Calculated properties

When the Ag-doped Σ3 (112)[1-10] symmetric tilt grain boundary of fcc Rh (Rh-site substitution, solute areal density 5.65 nm⁻²) is calculated with r²SCAN (remark: the solute changed the boundary's structure), the shortest Ag–Ag interatomic distance is 2.69 Å, the shortest Ag–Rh interatomic distance is 2.69 Å, the net Bader charge of the Ag solute atom is 0.09 e and the extra boundary-normal displacement of the grains compared with the clean boundary (positive = expansion) is 0.13 Å.